DFT results

When magnesium zirconate (space group R3c, no. 161) (ion: H, by: interstitial, directions: 1) is calculated with a learned potential (on structures that it relaxed and DFT didn't), the hydrogen interstitial migration energy along the most favorable pathway (machine-learning potential) is 0.718 eV.
We ran r²SCAN+rVV10 on BiSn2Ga (space group R3m, no. 160) and found that its G is 23 GPa and its Young's modulus is 59 GPa.
We ran r²SCAN+rVV10 on the (110) face of TiGe (space group Pnma, no. 62) and found that its work function Φ is 4.1 eV.
We ran r²SCAN+rVV10 on Ba3H5I (space group R3m) and found that its volume per atom is 23 Å3/atom.
When La3N2Cl3 (space group Cmcm, no. 63) is calculated with derived from HSE06, and from the study of self-trapping (r²SCAN+rVV10, with the carrier's self-interaction removed), with any spin-orbit correction, the calculated Eg (incl. any SOC shift) − STH level depth is 2.30 eV.
We ran DFT-r2SCAN on AuPtNb6 (space group Pm-3, no. 200) and found that its E_f is -0.3 eV per atom.
We ran DFT-r2SCAN on the (114) face of Pd4SiSb (space group Pnma, no. 62) (slab: large) and found that its meta-GGA (r2SCAN) adsorption energy for *H is -0.43 eV, its meta-GGA (r2SCAN) adsorption energy for *S is -1.205 eV and its r2SCAN adsorption energy of H relative to that of S is 0.78 eV.
When a Ni_i center in orthorhombic calcium titanate (space group Pnma, no. 62) is calculated with the study of a defect (r²SCAN, against HSE06's band edges), the defect formation energy (DFE) with EF at the center of the band gap, under defect-favoring growth conditions is 1.26 eV and the interstitial formation energy at mid-gap (elemental reference) is 1.26 eV.
We ran r²SCAN+U on CrCd15Cu32O64 (space group C2, no. 5) (remark: the magnetic order is undecided) and found that its net magnetization is 0.0 Bohr magnetons per atom.
When chalcopyrite SnMgAs2 is calculated with DFT-HSE06, the calculated Eg^dir is 1.24 eV and the calculated band gap in the presence of spin-orbit coupling is 1.16 eV.
We ran r²SCAN+rVV10 on stannite SnCdCu2Te4 and found that its G is 20 GPa and its Young's modulus is 54 GPa.
We ran band alignment in G0W0 (on r²SCAN's bands) on the (100) face of LuAP (LuAP) (remark: about 0.6 eV less on a face of like energy) and found that its ionisation potential of the most stable crystal face from one-shot GW is 8.68 eV and its E_vac − E_CBM (G_0W_0) is -0.13 eV.
We ran DFT-r2SCAN on the (10-10) face of Sn2Pd3Ba (space group P6mm, no. 183) and found that its work function Φ is 3.0 eV.
When Sc5NS4 (space group Immm, no. 71) is calculated with r²SCAN+rVV10, the volume per atom is 16 Å3/atom.
When Zr4N (space group Cmce, no. 64) is calculated with the RPA on formation and cohesion (on r²SCAN's orbitals), the RPA cohesive energy is 6.48 eV per atom.
We ran HSEsol on Cd9Mg15Te8Se16 (space group P1, no. 1) (no spin) and found that its E_f is -1.1 eV per atom.